First-principles data

- Ti3Ru2Pt (space group P4/mmm), (110) surface, 4.4 Å film: GGA-PBEsol surface formation energy 2.11 J/m²
- Cs1 F6 La1 Rb2 (space group C2/m, #12), (010) slab, d_slab = 14.0 Å: HSE surface formation energy 0.18 J/m²
- Pd1 Pt1 Sc1 Zr1 (space group F-43m, #216), (110) slab, d_slab = 7.0 Å: MS1 (remark: doubtful: it includes the strain energy of another functional's geometry) surface formation energy 1.32 J/m²
- full-Heusler VRu2Ga, (110) slab, d_slab = 6.3 Å: optB88-vdW (remark: doubtful: it includes the strain energy of another functional's geometry) surface formation energy 2.46 J/m²
- Sb2 Sc1 Y1 (space group Pmmn, #59), (001) slab, d_slab = 8.4 Å: r2SCAN+rVV10 surface formation energy 1.25 J/m²
- Rh5 Ru1 Y6 (space group Cmmm, #65), (010) slab, d_slab = 7.2 Å: r2SCAN+SOC (remark: doubtful: it includes the strain energy of another functional's geometry) surface formation energy 1.47 J/m²
- Al7 Ni1 Ti4 (space group Immm, #71), (001) slab, d_slab = 18.0 Å: MACE-MPA-0 (machine-learned potential) surface formation energy 1.77 J/m²
- NpAs2 (space group P4/nmm), (100) surface, 7.8 Å film: PBEsol+SOC surface formation energy 1.46 J/m²
- CaY2Cu6 (space group P6/mmm), (10-10) surface, 12.5 Å film: r²SCAN surface formation energy 1.39 J/m²
- Fe3Pt2Ni5 (space group P4/mmm), (110) surface, 7.3 Å film: GGA-PBEsol surface formation energy 2.42 J/m²
- Al2 In3 Sb5 (space group I-4m2, #119), (100) slab, d_slab = 6.8 Å: r2SCAN+D3(BJ) surface formation energy 0.66 J/m²
- Mg1 Zn4 Zr5 (space group P4/mmm, #123), (101) slab, d_slab = 9.7 Å: PET-OMAD-S (machine-learned potential) surface formation energy 1.68 J/m²
- Al2 Au2 U1 (space group Cmme, #67), (110) slab, d_slab = 4.3 Å: PBEsol+SOC (remark: not the ground state) surface formation energy 1.42 J/m²
- Co2 Cu3 Ni1 (space group P3m1, #156), (11-20) slab, d_slab = 7.4 Å: vdW-DF-cx (remark: doubtful: it includes the strain energy of another functional's geometry) surface formation energy 2.73 J/m²
- Sb1 Sc2 Se1 (space group P-6m2, #187), (11-20) slab, d_slab = 9.8 Å: r2SCAN+SOC (remark: doubtful: it includes the strain energy of another functional's geometry) surface formation energy 0.96 J/m²
- cristobalite-type germanium dioxide (space group P4_12_12, #92), (100) slab, d_slab = 10.0 Å: r2SCAN+rVV10 surface formation energy 0.65 J/m²